Relaxed structures from a DFT study of these cases:
- an O vacancy with added H near the interface of Al2O3 on GaN(0001)
- an O vacancy near the interface of Al2O3 on GaN(0001)

They can include metastable forms and reference structures, such as a clean host or a free molecule. Learned potentials proposed many of the starting structures, and made any amorphous part.

A periodic cell (Al52Ga75H5N75O78, charge +3), relaxed in r2SCAN:
285
Lattice="11.4785 0 0 -0.4415 11.47 0 -0.3313 -0.3754 23.6772" pbc="T T T"
N 3.425 0.883 0.014
N 5.589 3.24 0.011
N 8.737 2.458 0.145
N 2.53 4.013 0.101
N 10.941 4.806 0.111
N 7.845 5.507 0.077
N 6.949 8.558 0.15
N 0.795 10.107 0.111
N 6.535 0.174 0.247
N 0.335 1.701 0.214
N 4.736 6.279 0.21
N 3.878 9.35 0.192
N 1.667 7.073 0.277
N 10.031 7.85 0.321
N 9.151 10.901 0.299
Ga 5.163 1.485 0.716
Ga 2.156 2.207 0.733
Ga 7.354 3.741 0.723
Ga 10.477 3.032 0.784
Ga 4.306 4.474 0.789
Ga 1.21 5.248 0.811
Ga 9.577 6.012 0.824
Ga 6.544 6.763 0.811
Ga 5.651 9.831 0.829
Ga 2.551 10.632 0.799
Ga 10.956 11.364 0.842
Ga 8.294 0.736 0.882
Ga 3.458 7.572 0.862
Ga 0.33 8.361 0.877
Ga 8.671 9.098 0.91
N 5.192 1.458 2.693
N 2.117 2.22 2.698
N 10.509 2.995 2.737
N 7.403 3.747 2.708
N 4.313 4.505 2.743
N 2.55 10.637 2.746
N 8.293 0.708 2.803
N 1.23 5.279 2.757
N 9.617 6.032 2.772
N 6.535 6.805 2.76
N 3.438 7.578 2.789
N 0.353 8.346 2.803
N 8.722 9.109 2.828
N 5.649 9.868 2.767
N 10.955 11.397 2.773
Ga 6.514 0.196 3.382
Ga 3.437 0.958 3.364
Ga 0.357 1.724 3.381
Ga 8.74 2.502 3.389
Ga 5.647 3.233 3.358
Ga 2.551 3.997 3.379
Ga 10.947 4.769 3.406
Ga 7.851 5.519 3.387
Ga 4.768 6.289 3.383
Ga 1.673 7.056 3.416
Ga 10.056 7.818 3.414
Ga 6.957 8.588 3.424
Ga 3.879 9.371 3.397
Ga 0.798 10.131 3.423
Ga 9.182 10.9 3.421
N 6.534 0.201 5.333
N 3.436 0.964 5.323
N 0.358 1.724 5.344
N 8.763 2.495 5.349
N 5.659 3.248 5.32
N 2.554 4.011 5.345
N 7.871 5.543 5.343
N 4.775 6.312 5.338
N 3.887 9.379 5.347
N 10.96 4.776 5.365
N 1.679 7.065 5.366
N 10.07 7.825 5.367
N 6.979 8.609 5.368
N 0.796 10.131 5.366
N 9.196 10.9 5.368
Ga 5.203 1.467 5.945
Ga 4.33 4.524 5.938
Ga -0.077 -0.057 5.994
Ga 8.305 0.707 5.964
Ga 2.116 2.229 5.981
Ga 10.527 2.999 6.002
Ga 7.428 3.761 5.957
Ga 1.239 5.287 6.002
Ga 9.635 6.043 5.998
Ga 6.548 6.818 5.962
Ga 3.448 7.591 5.96
Ga 0.355 8.344 5.987
Ga 8.756 9.112 5.987
Ga 5.655 9.892 5.972
Ga 2.561 10.653 5.97
N 8.319 0.706 7.924
N 5.2 1.472 7.898
N 7.444 3.768 7.913
N 4.338 4.542 7.899
N 6.566 6.839 7.916
N 3.454 7.609 7.919
N 0.365 8.344 7.943
N 8.78 9.116 7.947
N 5.667 9.911 7.93
N 2.56 10.661 7.924
N -0.06 -0.061 7.958
N 2.115 2.236 7.957
N 10.551 3.008 7.985
N 1.248 5.301 7.987
N 9.652 6.04 7.973
Ga 6.545 0.237 8.543
Ga 8.767 2.485 8.539
Ga 5.668 3.253 8.47
Ga 2.588 4.019 8.538
Ga 4.794 6.337 8.489
Ga 7 8.634 8.527
Ga 3.893 9.402 8.521
Ga 3.447 0.962 8.552
Ga 0.363 1.701 8.618
Ga 10.972 4.79 8.643
Ga 7.871 5.554 8.554
Ga 1.7 7.102 8.568
Ga 10.091 7.828 8.589
Ga 0.814 10.116 8.575
Ga 9.207 10.91 8.569
N 5.679 3.255 10.409
N 4.803 6.359 10.44
N 6.525 0.296 10.513
N 3.424 0.97 10.53
N 8.781 2.492 10.483
N 2.638 4.016 10.528
N 7.851 5.56 10.527
N 7.002 8.676 10.486
N 3.9 9.437 10.482
N 0.842 10.064 10.537
N 9.224 10.92 10.527
N 0.358 1.668 10.641
N 1.738 7.116 10.556
N 10.099 7.809 10.556
N 11.014 4.801 10.726
Ga 7.432 3.745 11.019
Ga 4.442 4.557 10.979
Ga 5.674 9.975 11.024
Ga 5.169 1.543 11.109
Ga 2.126 2.253 11.12
Ga 1.385 5.322 11.123
Ga 6.546 6.881 11.089
Ga 3.523 7.665 11.059
Ga 8.784 9.146 11.086
Ga 8.319 0.716 11.193
Ga 10.496 2.967 11.168
Ga 0.368 8.305 11.236
Ga 2.563 10.656 11.152
Ga -0.492 11.287 11.229
Ga 9.582 6.066 11.253
H 8.308 0.637 12.734
O 7.289 3.338 12.838
O 4.732 2.023 12.945
O 4.89 4.774 12.852
O 6.568 7.351 12.921
O 3.972 7.61 12.921
O 8.988 9.021 12.94
O 5.408 10.069 12.88
O 1.919 2.458 13.035
O 2.119 5.644 12.97
O -0.183 10.601 12.987
O 10.291 2.795 13.095
O 9.008 6.171 13.063
O 2.61 10.882 13.069
O 0.205 7.892 13.191
Al 3.784 5.959 13.473
Al 5.678 3.378 13.731
Al 8.158 7.653 13.686
Al 5.395 8.49 13.709
Al 8.64 2.93 13.915
Al 0.855 6.411 13.919
Al 0.394 2.686 13.952
Al 10.534 9.245 13.965
Al 4.174 10.793 13.953
Al 3.329 2.169 14.096
O -0.231 5.06 14.205
Al 1.129 11.197 14.198
O 0.268 1.01 14.618
Al 9.666 5.709 14.686
O 8.613 1.397 14.865
O 5.421 0.487 14.995
O 4.139 3.482 14.997
O 9.51 7.645 15.025
O 6.905 8.594 14.966
O 4.307 9.311 14.989
O 8.81 4.221 15.081
O 2.939 0.788 15.188
O 6.659 2.979 15.217
O 4.201 6.296 15.226
O 9.522 10.338 15.201
Al 10.159 0.613 15.3
O 0.766 9.834 15.281
O 1.053 3.264 15.495
H 5.112 6.017 15.487
Al 6.945 1.167 15.593
O 1.411 6.196 15.619
O 7.031 5.988 15.889
Al 8.056 9.694 15.888
Al 0.286 4.812 16.127
Al 7.384 4.28 16.309
O 10.339 5.841 16.442
Al 4.402 0.833 16.532
Al 2.867 6.487 16.474
Al 6.752 7.555 16.479
O 7.181 11.05 16.502
Al 4.061 9.167 16.702
O 10.52 1.563 16.763
Al 4.289 3.825 16.753
Al 0.728 2.223 16.934
Al 9.74 7.432 16.943
O 2.567 8.186 16.861
Al 1.04 9.227 16.876
O 8.163 8.382 17.126
O 6.081 1.398 17.193
O 3.72 2.293 17.369
O 5.859 4.318 17.447
O 5.27 7.984 17.367
O 10.871 8.749 17.365
O 3.173 5.097 17.473
O 3.922 10.738 17.464
O 0.197 3.787 17.672
O 8.616 3.919 17.693
Al 7.102 0.323 18.043
Al 9.556 2.454 17.96
O 1.515 1.435 18.28
O 1.516 9.876 18.501
O 8.511 1.152 18.603
O 9.648 6.842 18.725
Al 8.997 5.168 18.942
Al 10.346 9.427 18.971
Al 3.328 2.297 19.118
Al 5.011 7.641 19.176
O 5.903 10.741 19.233
O -0.626 11.094 19.242
Al 1.556 -0.009 19.305
Al 5.821 4.564 19.252
O 1.562 6.586 19.313
O 8.712 10.098 19.291
O 10.524 2.207 19.435
Al 2.869 5.292 19.422
O 4.596 5.964 19.408
O 3.67 8.776 19.404
Al 4.079 10.612 19.427
Al 0.312 3.461 19.504
O 2.152 3.64 19.505
O 3.398 0.553 19.648
Al 1.824 8.405 19.634
Al 9.835 0.524 19.664
O 10.596 4.826 19.743
O 4.807 3.199 19.754
O 7.45 5.089 19.784
Al -0.299 6.597 19.795
O 6.511 8.069 19.891
O -0.033 8.404 19.922
Al 7.151 9.657 19.855
O 1.549 -0.274 21.185
O 2.979 5.188 21.337
O 3.944 10.563 21.346
O 9.294 0.627 21.38
O 6.712 2.035 21.377
O 0.511 3.535 21.389
O 1.932 8.633 21.438
O 3.389 2.258 21.58
Al 5.237 2.907 21.647
O 8.907 3.842 21.628
O 5.747 4.756 21.592
O 10.78 6.369 21.572
O 7.288 9.724 21.611
O 8.024 6.908 21.715
O 4.802 7.629 21.687
Al 3.162 0.438 21.752
Al 7.549 5.108 21.758
O 10.074 9.291 21.772
Al 2.221 3.634 21.891
Al 10.577 4.526 21.88
Al 6.63 8.058 21.91
Al 0.451 9.642 21.898
Al 8.32 2.124 21.951
Al 4.436 5.887 22.044
Al 3.589 8.954 22.026
Al 9.627 7.547 22.184
Al 8.779 10.488 22.166
H 6.24 -0.211 22.903
H -0.008 1.316 22.87
H 1.326 6.726 22.935

A periodic cell (Al52Ga75H5N75O78, charge +3), relaxed in r2SCAN:
285
Lattice="11.4785 0 0 -0.4415 11.47 0 -0.3313 -0.3754 23.6772" pbc="T T T"
N 3.417 0.894 0.013
N 5.58 3.248 0.011
N 8.729 2.467 0.137
N 2.521 4.022 0.127
N 10.934 4.808 0.124
N 7.832 5.507 0.075
N 6.94 8.56 0.148
N 0.789 10.109 0.089
N 6.53 0.182 0.245
N 0.329 1.704 0.214
N 4.717 6.284 0.194
N 3.877 9.364 0.185
N 1.659 7.078 0.274
N 10.023 7.849 0.32
N 9.142 10.899 0.314
Ga 5.156 1.493 0.714
Ga 2.149 2.209 0.741
Ga 7.345 3.742 0.721
Ga 10.469 3.031 0.785
Ga 4.304 4.482 0.793
Ga 1.202 5.259 0.825
Ga 9.565 6.015 0.826
Ga 6.527 6.766 0.8
Ga 5.648 9.838 0.827
Ga 2.543 10.64 0.787
Ga 10.953 11.363 0.835
Ga 8.289 0.744 0.879
Ga 3.452 7.584 0.853
Ga 0.323 8.369 0.869
Ga 8.661 9.095 0.913
N 5.189 1.462 2.692
N 2.114 2.223 2.704
N 10.506 2.997 2.737
N 7.4 3.749 2.706
N 4.311 4.51 2.746
N 2.545 10.642 2.738
N 8.29 0.713 2.801
N 1.225 5.284 2.766
N 9.612 6.034 2.772
N 6.528 6.806 2.753
N 3.434 7.582 2.782
N 0.349 8.35 2.797
N 8.719 9.109 2.829
N 5.647 9.872 2.764
N 10.954 11.4 2.769
Ga 6.512 0.2 3.379
Ga 3.436 0.959 3.364
Ga 0.354 1.725 3.382
Ga 8.737 2.506 3.389
Ga 5.645 3.236 3.358
Ga 2.549 4.001 3.382
Ga 10.943 4.771 3.407
Ga 7.845 5.522 3.383
Ga 4.763 6.294 3.381
Ga 1.67 7.063 3.415
Ga 10.054 7.82 3.412
Ga 6.953 8.589 3.419
Ga 3.875 9.376 3.389
Ga 0.797 10.133 3.419
Ga 9.18 10.903 3.414
N 6.536 0.203 5.33
N 3.439 0.964 5.325
N 0.36 1.726 5.346
N 8.766 2.498 5.349
N 5.661 3.251 5.32
N 2.555 4.012 5.347
N 7.871 5.544 5.339
N 4.774 6.313 5.336
N 3.886 9.38 5.339
N 10.961 4.776 5.365
N 1.678 7.066 5.365
N 10.072 7.826 5.366
N 6.978 8.61 5.363
N 0.798 10.132 5.363
N 9.199 10.902 5.363
Ga 5.207 1.47 5.946
Ga 4.331 4.524 5.94
Ga -0.074 -0.056 5.99
Ga 8.308 0.709 5.96
Ga 2.12 2.23 5.983
Ga 10.529 3.001 6.004
Ga 7.43 3.763 5.956
Ga 1.239 5.287 6.002
Ga 9.635 6.043 5.993
Ga 6.547 6.818 5.957
Ga 3.449 7.593 5.956
Ga 0.357 8.346 5.989
Ga 8.757 9.114 5.979
Ga 5.654 9.893 5.963
Ga 2.563 10.653 5.968
N 8.327 0.709 7.92
N 5.212 1.475 7.9
N 7.454 3.769 7.911
N 4.343 4.538 7.9
N 6.57 6.837 7.91
N 3.456 7.607 7.913
N 0.369 8.345 7.948
N 8.783 9.119 7.939
N 5.667 9.908 7.919
N 2.567 10.658 7.924
N -0.052 -0.059 7.955
N 2.126 2.236 7.962
N 10.558 3.009 7.99
N 1.252 5.296 7.99
N 9.657 6.037 7.966
Ga 6.554 0.229 8.534
Ga 3.46 0.958 8.548
Ga 8.774 2.486 8.541
Ga 5.681 3.257 8.476
Ga 2.595 4.019 8.546
Ga 4.795 6.336 8.483
Ga 7.001 8.635 8.514
Ga 3.899 9.395 8.523
Ga 0.373 1.702 8.614
Ga 10.974 4.793 8.649
Ga 7.876 5.557 8.55
Ga 1.705 7.096 8.567
Ga 10.089 7.824 8.576
Ga 0.82 10.12 8.575
Ga 9.216 10.913 8.56
N 5.709 3.263 10.418
N 4.803 6.355 10.426
N 6.543 0.277 10.498
N 3.454 0.96 10.528
N 8.797 2.492 10.49
N 2.647 4.011 10.545
N 7.856 5.568 10.52
N 10.091 7.803 10.542
N 7.005 8.676 10.468
N 3.908 9.422 10.482
N 0.85 10.073 10.544
N 9.241 10.926 10.518
N 0.38 1.67 10.642
N 1.739 7.104 10.551
N 11.01 4.807 10.747
Ga 7.462 3.757 11.03
Ga 4.457 4.56 10.995
Ga 5.679 9.964 11.036
Ga 5.208 1.537 11.084
Ga 2.155 2.237 11.102
Ga 6.538 6.883 11.071
Ga 3.523 7.649 11.069
Ga 8.785 9.15 11.052
Ga -0.041 -0.178 11.234
Ga 8.328 0.711 11.185
Ga 10.516 2.965 11.168
Ga 1.39 5.316 11.151
Ga 0.366 8.306 11.191
Ga 2.584 10.646 11.154
Ga 9.57 6.073 11.271
H 8.283 0.637 12.722
O 4.886 4.779 12.848
O 4.866 2.019 12.915
O 7.412 3.449 12.882
O 6.526 7.373 12.89
O 3.925 7.585 12.923
O 8.972 9.048 12.907
O 5.409 10.042 12.893
O 2.068 5.628 13.006
O -0.199 10.687 13.034
O 1.996 2.322 13.053
O 10.38 2.723 13.108
O 8.892 6.181 13.089
O 0.168 7.958 13.106
O 2.648 10.861 13.071
Al 3.761 5.937 13.557
Al 8.102 7.717 13.648
Al 5.755 3.43 13.729
Al 5.327 8.448 13.715
Al 0.467 2.491 13.921
Al 0.785 6.481 13.855
Al 8.728 2.929 13.978
Al 10.511 9.246 13.951
Al 4.212 10.802 13.983
Al 3.469 2.088 14.05
O -0.353 5.243 14.235
Al 1.193 11.137 14.223
Al 9.516 5.854 14.736
O 0.355 0.936 14.843
O 8.661 1.346 14.815
O 5.495 0.527 14.982
O 4.257 3.404 14.952
O 9.533 7.707 15.018
O 6.893 8.519 14.968
O 4.32 9.326 15.013
O 3.035 0.744 15.17
O 6.869 3.059 15.204
O 4.075 6.195 15.243
O 9.483 10.268 15.189
Al 10.14 0.509 15.335
O 9.26 4.061 15.278
O 0.788 9.789 15.284
O 0.849 3.259 15.458
Al 7.021 1.173 15.594
O 1.256 6.674 15.579
O 7.613 5.96 15.917
Al 8.012 9.657 15.913
Al 11.026 4.368 15.991
H 0.398 6.491 16.088
Al 7.438 4.252 16.449
Al 2.835 6.542 16.394
Al 6.778 7.417 16.438
Al 4.468 0.897 16.53
O 10.487 5.963 16.528
O 7.21 11.064 16.521
Al 4.261 4.006 16.647
Al 4.115 9.173 16.734
O 10.424 1.322 16.85
Al 0.63 2.011 16.8
Al 1.067 9.207 16.888
Al 9.696 7.48 17.011
O 2.624 8.222 16.951
O 8.116 8.37 17.147
O 6.156 1.466 17.177
O 3.786 2.404 17.293
O 5.328 7.942 17.345
O 5.86 4.476 17.395
O 3.067 5.153 17.445
O 10.876 8.761 17.399
O 3.987 10.782 17.459
O -0.2 3.493 17.605
O 8.613 3.896 17.794
Al 9.669 2.455 18.032
Al 7.14 0.371 18.066
O 1.553 1.366 18.126
O 1.526 9.887 18.508
O 8.52 1.197 18.679
O 9.615 6.87 18.782
Al 3.313 2.335 19.004
Al 8.984 5.184 19.01
Al 10.363 9.445 19.003
Al 5.018 7.647 19.145
Al 5.783 4.604 19.246
O 5.924 10.778 19.24
Al 1.567 0.007 19.279
O 1.545 6.614 19.32
O 8.718 10.102 19.305
O -0.614 11.101 19.276
O 2.075 3.636 19.368
Al 2.822 5.298 19.364
O 4.556 5.982 19.392
O 3.706 8.813 19.395
Al 4.095 10.657 19.419
Al 0.278 3.432 19.514
O 3.398 0.609 19.616
O 10.556 2.147 19.57
Al 1.854 8.423 19.626
Al 9.826 0.498 19.707
O 4.767 3.233 19.715
O 10.634 4.84 19.689
O 7.41 5.118 19.794
Al -0.289 6.617 19.803
O 6.503 8.076 19.895
Al 7.148 9.663 19.853
O -0.018 8.432 19.964
O 1.564 -0.264 21.171
O 2.957 5.165 21.298
O 3.942 10.602 21.334
O 9.261 0.611 21.413
O 6.701 2.081 21.363
O 0.524 3.57 21.393
O 1.955 8.646 21.43
O 3.38 2.288 21.595
Al 5.212 2.928 21.633
O 8.911 3.864 21.606
O 5.717 4.768 21.584
O 10.758 6.362 21.567
O 7.269 9.723 21.613
Al 3.154 0.467 21.747
O 8.008 6.907 21.72
O 4.789 7.637 21.688
Al 7.525 5.112 21.764
O 10.052 9.29 21.777
Al 8.311 2.133 21.937
Al 2.215 3.645 21.933
Al 10.581 4.532 21.906
Al 6.614 8.058 21.903
Al 0.448 9.637 21.863
Al 4.4 5.897 22.02
Al 3.6 8.984 22.016
Al 9.61 7.548 22.183
Al 8.756 10.477 22.184
H 6.234 -0.203 22.901
H -0.012 1.318 22.87
H 1.317 6.727 22.931

A periodic cell (Al52Ga75H5N75O78, charge +3), relaxed in r2SCAN:
285
Lattice="11.4785 0 0 -0.4415 11.47 0 -0.3313 -0.3754 23.6772" pbc="T T T"
N 3.423 0.887 0.011
N 5.592 3.242 0.015
N 8.735 2.457 0.147
N 2.531 4.017 0.099
N 10.938 4.808 0.113
N 7.844 5.508 0.082
N 0.794 10.111 0.108
N 6.531 0.174 0.248
N 0.333 1.704 0.216
N 4.732 6.282 0.212
N 6.947 8.559 0.151
N 3.875 9.353 0.19
N 1.663 7.075 0.278
N 10.029 7.852 0.325
N 9.148 10.903 0.302
Ga 5.16 1.489 0.711
Ga 2.155 2.212 0.726
Ga 7.353 3.742 0.721
Ga 10.474 3.034 0.781
Ga 4.306 4.476 0.785
Ga 1.209 5.249 0.806
Ga 9.575 6.014 0.823
Ga 6.54 6.764 0.807
Ga 5.647 9.831 0.826
Ga 2.549 10.636 0.794
Ga 10.953 11.365 0.839
Ga 8.289 0.736 0.881
Ga 3.455 7.574 0.858
Ga 0.328 8.365 0.874
Ga 8.666 9.099 0.908
N 5.185 1.457 2.693
N 2.111 2.221 2.697
N 10.501 2.995 2.738
N 7.396 3.746 2.709
N 4.306 4.506 2.745
N 2.543 10.638 2.745
N 8.284 0.706 2.804
N 1.222 5.28 2.759
N 9.61 6.032 2.775
N 6.528 6.806 2.76
N 3.429 7.579 2.79
N 0.347 8.348 2.804
N 8.714 9.109 2.828
N 5.641 9.867 2.766
N 10.948 11.396 2.773
Ga 6.505 0.195 3.379
Ga 3.43 0.957 3.36
Ga 0.35 1.722 3.374
Ga 8.731 2.501 3.385
Ga 5.64 3.232 3.353
Ga 2.543 3.997 3.375
Ga 10.94 4.769 3.403
Ga 7.842 5.519 3.381
Ga 4.761 6.29 3.377
Ga 1.665 7.057 3.413
Ga 10.048 7.82 3.409
Ga 6.949 8.589 3.422
Ga 3.871 9.372 3.393
Ga 0.792 10.132 3.42
Ga 9.174 10.899 3.418
N 6.52 0.197 5.333
N 3.424 0.961 5.322
N 0.347 1.718 5.339
N 8.748 2.49 5.348
N 5.647 3.245 5.318
N 2.54 4.01 5.348
N 7.856 5.541 5.339
N 4.764 6.313 5.335
N 3.875 9.379 5.347
N 10.946 4.774 5.37
N 1.666 7.064 5.37
N 10.058 7.827 5.365
N 6.967 8.609 5.369
N 0.786 10.13 5.367
N 9.185 10.897 5.369
Ga 5.191 1.464 5.944
Ga 4.321 4.524 5.928
Ga 11.389 -0.06 5.993
Ga 8.29 0.701 5.962
Ga 2.104 2.223 5.972
Ga 10.512 2.989 5.988
Ga 7.414 3.76 5.952
Ga 1.225 5.286 5.996
Ga 9.615 6.046 5.985
Ga 6.536 6.818 5.959
Ga 3.439 7.591 5.954
Ga 0.34 8.345 5.984
Ga 8.743 9.111 5.988
Ga 5.642 9.889 5.973
Ga 2.55 10.651 5.971
N 8.299 0.693 7.923
N 5.182 1.468 7.9
N 7.427 3.767 7.909
N 4.327 4.544 7.89
N 6.55 6.838 7.915
N 3.442 7.61 7.918
N 0.346 8.345 7.946
N 5.649 9.905 7.935
N 2.545 10.657 7.93
N -0.076 -0.066 7.961
N 2.098 2.229 7.953
N 10.529 2.987 7.972
N 1.227 5.299 8.008
N 9.623 6.044 7.96
N 8.765 9.111 7.952
Ga 6.524 0.23 8.547
Ga 8.741 2.473 8.528
Ga 5.651 3.25 8.468
Ga 2.588 4.005 8.507
Ga 4.781 6.338 8.488
Ga 1.691 7.119 8.548
Ga 6.984 8.631 8.534
Ga 3.879 9.4 8.533
Ga 3.43 0.959 8.556
Ga 0.348 1.692 8.618
Ga 10.918 4.774 8.59
Ga 7.847 5.552 8.556
Ga 10.074 7.823 8.596
Ga 0.798 10.116 8.582
Ga 9.191 10.903 8.574
N 5.648 3.258 10.404
N 4.791 6.363 10.434
N 6.496 0.288 10.518
N 3.395 0.978 10.539
N 8.747 2.477 10.466
N 2.619 4.025 10.517
N 7.827 5.554 10.533
N 6.985 8.671 10.494
N 3.876 9.428 10.496
N 0.827 10.058 10.544
N 9.208 10.912 10.534
N 1.725 7.112 10.572
N 10.087 7.796 10.566
N 0.346 1.658 10.652
N 10.944 4.779 10.673
Ga 1.285 5.31 10.862
Ga 7.406 3.736 11.015
Ga 4.429 4.574 10.991
Ga 5.654 9.966 11.043
Ga 5.146 1.547 11.113
Ga 2.102 2.267 11.125
Ga 10.459 2.94 11.149
Ga 6.529 6.879 11.105
Ga 3.52 7.651 11.085
Ga 8.766 9.137 11.101
Ga 8.293 0.706 11.19
Ga 2.546 10.657 11.164
Ga 9.55 6.061 11.266
Ga 0.35 8.306 11.256
Ga -0.513 11.269 11.253
H 8.29 0.634 12.731
O 7.274 3.303 12.825
O 4.947 4.782 12.831
O 4.694 2.038 12.936
O 6.553 7.328 12.941
O 3.952 7.601 12.933
O 8.98 8.989 12.943
O 5.401 10.057 12.896
O 1.911 2.697 13.05
O -0.195 10.549 12.997
O 10.253 2.795 13.05
O 2.269 5.528 13.12
O 9.004 6.138 13.094
O 2.597 10.914 13.077
H 2.163 4.552 13.223
O 0.267 7.857 13.182
Al 4.007 5.997 13.644
Al 5.673 3.375 13.735
Al 8.157 7.627 13.719
Al 5.383 8.48 13.759
Al 8.624 2.884 13.892
Al 0.33 2.801 13.965
Al 0.878 6.404 13.961
Al 10.516 9.203 14.015
Al 4.173 10.809 13.96
Al 3.303 2.196 14.107
O -0.175 5.008 14.122
Al 1.102 11.201 14.204
O 0.247 1.062 14.514
Al 9.689 5.645 14.699
O 8.603 1.367 14.858
O 5.391 0.538 14.991
O 4.132 3.525 14.954
O 9.599 7.688 15
O 6.912 8.552 14.973
O 4.312 9.351 15.006
O 8.905 4.116 15.081
O 2.887 0.828 15.191
O 6.674 3.003 15.217
O 9.506 10.351 15.203
Al 10.174 0.619 15.268
O 4.298 6.364 15.299
O 0.747 9.846 15.294
O 1.062 3.282 15.52
Al 6.938 1.176 15.6
O 1.421 6.207 15.641
Al 8.04 9.697 15.899
O 7.516 6.033 16.028
Al 0.358 4.826 16.219
Al 7.472 4.279 16.317
O 10.395 5.83 16.4
Al 2.957 6.518 16.403
Al 4.404 0.873 16.545
Al 6.76 7.494 16.484
O 7.134 11.044 16.485
O 10.567 1.554 16.739
Al 4.32 3.943 16.697
Al 4.08 9.175 16.719
Al 0.764 2.227 16.945
Al 9.709 7.407 16.916
O 2.582 8.2 16.863
Al 1.048 9.206 16.878
O 8.165 8.413 17.129
O 6.093 1.42 17.205
O 3.755 2.379 17.326
O 5.905 4.403 17.403
O 5.311 8.012 17.392
O 10.879 8.713 17.36
O 3.15 5.126 17.472
O 3.93 10.764 17.467
O 0.228 3.778 17.712
O 8.656 3.877 17.711
Al 7.104 0.321 18.04
Al 9.595 2.418 17.954
O 1.575 1.424 18.257
O 1.522 9.87 18.503
O 8.544 1.117 18.58
O 9.659 6.803 18.697
Al 9 5.145 18.944
Al 10.36 9.422 18.945
Al 3.346 2.317 19.073
Al 5.83 4.58 19.217
Al 5.021 7.648 19.175
O 5.917 10.742 19.237
O -0.608 11.092 19.212
Al 1.575 -0.011 19.296
O 1.552 6.585 19.327
O 8.734 10.089 19.318
O 10.555 2.18 19.435
Al 2.869 5.301 19.4
O 4.603 5.97 19.406
O 3.678 8.784 19.41
Al 4.091 10.622 19.43
Al 0.32 3.457 19.535
O 2.162 3.635 19.524
O 3.423 0.575 19.648
Al 1.825 8.401 19.632
Al 9.85 0.501 19.668
O 4.825 3.213 19.731
O 10.594 4.813 19.769
O 7.453 5.08 19.786
Al -0.303 6.596 19.793
O 6.516 8.067 19.912
O -0.041 8.406 19.926
Al 7.162 9.652 19.855
O 1.557 -0.267 21.175
O 2.98 5.197 21.333
O 3.948 10.57 21.348
O 9.301 0.627 21.381
O 6.714 2.032 21.377
O 0.515 3.529 21.406
O 1.931 8.639 21.436
O 3.415 2.27 21.594
Al 5.243 2.916 21.634
O 8.906 3.839 21.634
O 5.748 4.759 21.606
O 10.78 6.373 21.575
O 7.288 9.727 21.615
Al 3.173 0.452 21.743
O 8.026 6.907 21.721
O 4.8 7.632 21.694
Al 7.548 5.107 21.757
O 10.077 9.294 21.786
Al 2.235 3.639 21.88
Al 10.576 4.529 21.877
Al 6.629 8.059 21.906
Al 0.452 9.646 21.89
Al 8.32 2.122 21.951
Al 4.435 5.891 22.041
Al 3.589 8.959 22.021
Al 9.628 7.55 22.186
Al 8.779 10.487 22.167
H 6.237 -0.211 22.904
H -0.012 1.32 22.871
H 1.323 6.728 22.935
